Compound	Space group	Case	Functional	Remark	Magnetic moment [μB/atom]
(11-20) RbLiRhF<sub>6</sub> surface	#149	5.3 Å film	DFT-HSE06	-	0.1
Fe<sub>4</sub>Al<sub>3</sub>Si	#123	-	DFT-r2SCAN	-	0.2
Li2RuBr6	P-31m	-	DFT (LDA)	-	0.2
iron disilicide	-	(110) surface slab, about 8 Å thick, with Cr for the outermost Fe	DFT-PBEsol	doubtful	0.3
(110) quaternary Heusler TiFeCoSn surface	-	4.2 Å film	r2SCAN+rVV10	doubtful	0.6
(110) MnFe<sub>2</sub>PtNi<sub>2</sub> surface	#99	3.7 Å film	DFT-PBEsol	not the ground state	1.9
Fe<sub>2</sub>PVO<sub>7</sub>	-	(010) surface slab, about 8 Å thick ({11-20} on the underlying hexagonal axes), with S for the outermost O	DFT-r2SCAN	-	0.7
(10-10) wurtzite manganese selenide surface	-	10.8 Å film	SCAN+rVV10	not the ground state	2.5
(100) Fe<sub>5</sub>Sn surface	#12	14.3 Å film	DFT-PBEsol	-	2.0
(110) Mn<sub>2</sub>Ag<sub>2</sub>AlS<sub>6</sub> surface	#12	9.7 Å film	DFT-PBEsol	-	0.5
Fe<sub>2</sub>Pt<sub>2</sub>Ni<sub>5</sub>	-	(100) surface slab, about 12 Å thick (on the ordered crystal's own axes), with Co for the outermost Ni	DFT-PBEsol	-	1.3
(110) Co<sub>3</sub>Pt<sub>4</sub>Cu surface	#123	3.8 Å film	optB88-vdW	-	1.0
CrIr<sub>5</sub>	#65	-	HSE12	-	0.2
(010) monoclinic gadolinium niobate surface	-	16.5 Å film	DFT-HSE06	-	1.2
Ti<sub>5</sub>Co<sub>3</sub>Al<sub>2</sub>	#123	-	vdW-DF-C09	-	0.2
(001) Mn<sub>2</sub>Ge surface	#139	12.3 Å film	DFT-r2SCAN	-	2.4